First-principles data

When Sr2GdRuO6 in I4/m is calculated with hybrid DFT (HSE06), the computed min. direct gap is 2.59 eV.